Computed values

r2SCAN meta-GGA run on orthorhombic Sn2Ge5C (space group Cmm2), (100) in-plane biaxial strain of +1.6% finished: average DOS within approximately ±0.2 eV of the Fermi level = 0.119 states/eV per atom, energy relative to the unstrained structure = 5.537 meV per atom, average in-plane stress (σxx + σyy)/2 (tensile > 0) = 2.375 GPa
OFR2 run on trigonal RbMoSeO6 (space group P312), +2% strain applied along the [11-20] axis finished: average DOS within approximately ±0.2 eV of the Fermi level = 0.193 states/eV per atom, energy relative to the unstrained structure = 1.358 meV per atom, applied uniaxial stress (σ > 0 for tension) = 2.063 GPa
r2SCAN meta-GGA run on LaTiBN (space group P4/nmm), on the lattice of LaRuBN finished: average DOS within approximately ±0.2 eV of the Fermi level = 0.756 states/eV per atom
HSE06 hybrid DFT run on Nb2Pd (space group I4/mcm), -2.4% biaxial strain in the (001) plane finished: average DOS within approximately ±0.2 eV of the Fermi level = 0.854 states/eV per atom, energy relative to the unstrained structure = 25.04 meV per atom, average in-plane stress (σxx + σyy)/2 (tensile > 0) = -9.954 GPa
DFT-LDA run on hexagonal scandium monotelluride (space group P-6m2) finished: average DOS within approximately ±0.2 eV of the Fermi level = 1.329 states/eV per atom, average electron speed at the Fermi level = 2.554 10⁵ m/s
DFT (PBEsol) run on orthorhombic lithium superoxide (space group Immm) finished: average DOS within approximately ±0.2 eV of the Fermi level = 0.378 states/eV per atom, direction-averaged Drude plasma frequency = 3.846 eV, direction-averaged resistivity scaling figure of merit (ρ0λ) = 12.70 10⁻¹⁶ Ω m²
vdW-DF-cx run on tetragonal Y2TeSe3 (space group P-4m2) finished: average DOS within approximately ±0.2 eV of the Fermi level = 0.165 states/eV per atom
r²SCAN+D3(BJ)-ATM run on TiIrHgAl (space group F-43m) finished: average DOS within approximately ±0.2 eV of the Fermi level = 0.472 states/eV per atom, average electron speed at the Fermi level = 2.567 10⁵ m/s
r²SCAN+SOC run on tetragonal Mg3Ag2In (space group P4/mmm) finished: average DOS within approximately ±0.2 eV of the Fermi level = 0.257 states/eV per atom
HSE06 hybrid DFT run on orthorhombic Mn2FeRu (space group Pmm2), at 4 gigapascals finished: average DOS within approximately ±0.2 eV of the Fermi level = 0.759 states/eV per atom, average electron speed at the Fermi level = 4.199 10⁵ m/s
MVS run on tetragonal Pb2CrO4 (space group I4/mmm), fixed Ba2CrO4 cell finished: average DOS within approximately ±0.2 eV of the Fermi level = 0.365 states/eV per atom, near-EF spin polarization = 99.35 %, largest on-site spin moment = 2.271 μ_B
HSE03 run on rhombohedral Ta4Cr (space group R-3m) finished: average DOS within approximately ±0.2 eV of the Fermi level = 0.878 states/eV per atom
HISS run on Ti3HfC2N2 (space group Cmmm), on the lattice of Ti3NbC2N2 finished: average DOS within approximately ±0.2 eV of the Fermi level = 0.243 states/eV per atom
MS-PBEl run on hexagonal molybdenum mononitride (space group P6_3/mmc), ε_biax = +2.4% in the (11-20) plane, all other strains zero finished: average DOS within approximately ±0.2 eV of the Fermi level = 0.379 states/eV per atom, energy relative to the unstrained structure = 29.70 meV per atom, average in-plane stress (σxx + σyy)/2 (tensile > 0) = 19.32 GPa
MS2 run on trigonal NbSnSeTe3 (space group P3m1) finished: average DOS within approximately ±0.2 eV of the Fermi level = 0.790 states/eV per atom
vdW-DF2 run on HfCoGe2 (space group P4/nmm), +3% biaxial strain in the (110) plane finished: average DOS within approximately ±0.2 eV of the Fermi level = 0.531 states/eV per atom
optB88-vdW run on rhombohedral WRu3Si4 (space group R3) finished: average DOS within approximately ±0.2 eV of the Fermi level = 0.581 states/eV per atom
r²SCAN+D3(BJ) run on tetragonal TaPd6Al (space group P4/mmm) finished: average DOS within approximately ±0.2 eV of the Fermi level = 0.137 states/eV per atom
DFT (PBEsol) run on monoclinic Ti5Al2 (space group C2/m) finished: average DOS within approximately ±0.2 eV of the Fermi level = 1.043 states/eV per atom, G_VRH = 62.08 GPa, Hill Young's modulus EH = 158.5 GPa, Poisson's ratio (Voigt–Reuss–Hill average) = 0.277, longitudinal sound speed in the polycrystalline material = 6.833 km s⁻¹, polycrystalline transverse sound velocity = 3.796 km s⁻¹
HSE06 hybrid DFT run on rhombohedral NiAuAl2 (space group R3m) finished: average DOS within approximately ±0.2 eV of the Fermi level = 0.303 states/eV per atom, average electron speed at the Fermi level = 7.461 10⁵ m/s
rMS-RPBEl run on tetragonal Pd2AgZn (space group P4/mmm), fixed Au2AgZn cell finished: average DOS within approximately ±0.2 eV of the Fermi level = 0.268 states/eV per atom
DFT (PBEsol) run on β-lithium aluminide (space group Fd-3m), (110) in-plane biaxial strain of +2.25% finished: average DOS within approximately ±0.2 eV of the Fermi level = 0.199 states/eV per atom, average electron speed at the Fermi level = 5.569 10⁵ m/s, direction-averaged Drude plasma frequency = 3.175 eV, direction-averaged resistivity scaling figure of merit (ρ0λ) = 30.52 10⁻¹⁶ Ω m², energy relative to the unstrained structure = 5.652 meV per atom, average in-plane stress (σxx + σyy)/2 (tensile > 0) = 2.559 GPa
HSE06 hybrid DFT run on orthorhombic Ta3Rh5 (space group Cmmm), (001) in-plane biaxial strain of +0.8% finished: average DOS within approximately ±0.2 eV of the Fermi level = 0.453 states/eV per atom, energy relative to the unstrained structure = 1.642 meV per atom, average in-plane stress (σxx + σyy)/2 (tensile > 0) = 2.200 GPa
HSE06 hybrid DFT run on hexagonal Sc2GeTe (space group P6_3/mmc), +1.2% strain applied along the [11-20] axis finished: average DOS within approximately ±0.2 eV of the Fermi level = 0.114 states/eV per atom, energy relative to the unstrained structure = 1.077 meV per atom, applied uniaxial stress (σ > 0 for tension) = 1.183 GPa
r2SCAN meta-GGA run on MoNi5 (space group Cmmm), at 2 GPa finished: average DOS within approximately ±0.2 eV of the Fermi level = 0.868 states/eV per atom
HSE06 hybrid DFT run on Ti2InS (space group R3m) finished: average DOS within approximately ±0.2 eV of the Fermi level = 0.551 states/eV per atom, average electron speed at the Fermi level = 3.541 10⁵ m/s
r2SCAN meta-GGA run on orthorhombic HfIrPtNi (space group Pmmm), fixed TiIrPtNi cell finished: average DOS within approximately ±0.2 eV of the Fermi level = 0.427 states/eV per atom, average electron speed at the Fermi level = 4.156 10⁵ m/s, near-EF spin polarization = -42.69 %, largest on-site spin moment = 0.464 μ_B
OFR2 run on rhombohedral NaMoCl6 (space group R-3) finished: average DOS within approximately ±0.2 eV of the Fermi level = 0.640 states/eV per atom, near-EF spin polarization = 99.99 %, largest on-site spin moment = 0.894 μ_B
AM05 run on W2CoCu (space group Pmm2), on the lattice of W2CoPt finished: average DOS within approximately ±0.2 eV of the Fermi level = 0.834 states/eV per atom, average electron speed at the Fermi level = 3.178 10⁵ m/s
revTPSS run on AlSn3Cu2 (space group Fmm2) finished: average DOS within approximately ±0.2 eV of the Fermi level = 0.371 states/eV per atom
DFT (PBEsol) run on tetragonal Sr2MgLi (space group P4mm) finished: average DOS within approximately ±0.2 eV of the Fermi level = 0.621 states/eV per atom, average electron speed at the Fermi level = 3.769 10⁵ m/s, G_VRH = 11.79 GPa, Hill Young's modulus EH = 28.54 GPa, stiffness matrix element C11 = 26.55 GPa, stiffness matrix element C12 = 10.48 GPa
HSE06 hybrid DFT run on trigonal Ga3PSb2 (space group P3m1), [0001], [11-20] shear strain component = +1.5% finished: average DOS within approximately ±0.2 eV of the Fermi level = 0.018 states/eV per atom, energy relative to the unstrained structure = 0.639 meV per atom, tangential stress = 0.525 GPa